Simulation summary

r2SCAN gives an O atom (bonded to 1 In, 1 Ga and 2 Zn; 3.43 Å from the defect) at an O vacancy holding one H (charge +1; as H on metal; the missing O was bonded to 1 In and 3 Zn; nearest metals Zn at 1.9 Å, Zn at 1.9 Å, Zn at 2.3 Å, In at 2.4 Å and Ga at 3.6 Å) in amorphous phase of InGaZnO4 (270 K/ps quench) (remark: such values missed their lab check; a learned potential made the glass) an oxygen-17 quadrupolar coupling C_Q of -3.03 MHz and an electric field gradient asymmetry parameter of 0.43.